Task: estimate the DD-PBE0 on HSE06 geometries result for Au on Si's site in diamond cubic Si in Fd-3m (charge +1, spin 1, about Cs symmetry, nucleus: Si with 4 Si at 2.34 to 2.37 Å, 3.92 Å from the atom with the most spin) (remark: the ground state is unsure; the isotropic part lacks core polarization).
Answer: ²⁹Si isotropic hyperfine coupling constant -5.21 MHz and silicon-29 dipolar hyperfine coupling constant (A∥ − A_iso)/2 -1.97 MHz